At the r2SCAN+D4 level, NbMn2 (space group P63/mmc) shows a Nb spin moment of 0.00 μB and a Mn spin moment of 2.94 μB.

According to B3LYP, A15 AlNb3 has a Nb spin moment of 0.00 μB.

According to DFT-LDA, C14 Laves phase Fe2Nb has a Nb spin moment of 0.06 μB and a Fe spin moment of 0.34 μB.